Simulation summary

compound & space group & system & experiment & functional & remark & result \\
\hline
AlGa3As4 & Cm & - & Ga0.75Al0.25As (alloy, F-43m): band gap 1.81 eV (film, 300 K, direct, reflectivity) & DFT-PBEsol & - & computed VBM–CBM gap 0.76 eV \\
C40 CrSi2 & P6222 & (0001) surface, 6.4 Å film & - & DFT-PBE & doubtful & E$_{surf}$ 1.91 J/m² \\
SnPbSTe(010) & #8 & film 6.6 angstroms in thickness & - & WC & - & IP 4.52 eV \\
KNO$_{3}$ (nitrate of potash) & #160 & (11$\bar{2}$0)-oriented surface, film 11.0 angstroms in thickness & - & revTPSS & doubtful: it includes the strain energy of another functional's geometry & E$_{surf}$ 0.15 J/m² \\